hybrid DFT (HSE06) run on CeBiSe2F2 [R-3m] finished: calculated smallest direct gap = 2.56 eV
hybrid DFT (HSE06) run on BiGd₃O₄I₄ [Amm2] finished: calculated smallest direct gap = 3.99 eV, calculated band-gap energy (incl. SOC) = 3.07 eV
hybrid DFT (HSE06) run on KBa4B3N6 [Im-3m] finished: calculated smallest direct gap = 3.67 eV, calculated band-gap energy (incl. SOC) = 3.04 eV
hybrid DFT (HSE06) run on FeLuCsO₃ [Cmcm] finished: calculated smallest direct gap = 2.51 eV
hybrid DFT (HSE06) run on Ag₂CrO₆P [C2/m] finished: calculated smallest direct gap = 1.92 eV
hybrid DFT (HSE06) run on Ru₂VTaSb₂ [Pm] finished: calculated smallest direct gap = 1.34 eV, calculated band-gap energy (incl. SOC) = 1.13 eV, calculated direct gap Eg,dir with spin-orbit coupling included = 1.21 eV
r2SCAN+rVV10 run on ZnBi₂O₄ [C2/m] finished: calculated smallest direct gap = 2.21 eV, calculated band-gap energy (incl. SOC) = 1.91 eV
hybrid DFT (HSE06) run on AuKAsS₃ [C2/m] finished: calculated smallest direct gap = 2.14 eV, calculated band-gap energy (incl. SOC) = 1.77 eV, calculated direct gap Eg,dir with spin-orbit coupling included = 2.09 eV
hybrid DFT (HSE06) run on AlBa₂S₄ [P-1] finished: calculated smallest direct gap = 2.89 eV, calculated band-gap energy (incl. SOC) = 2.89 eV
hybrid DFT (HSE06) run on ScB₃O₆ [C2] finished: calculated smallest direct gap = 6.52 eV, calculated band-gap energy (incl. SOC) = 6.21 eV
hybrid DFT (HSE06) run on Hg2AsCl2 [C2/m] finished: calculated smallest direct gap = 2.54 eV, calculated band-gap energy (incl. SOC) = 2.28 eV, calculated direct gap Eg,dir with spin-orbit coupling included = 2.57 eV
hybrid DFT (HSE06) run on Pa₃BiS₈ [R-3m] finished: calculated smallest direct gap = 0.79 eV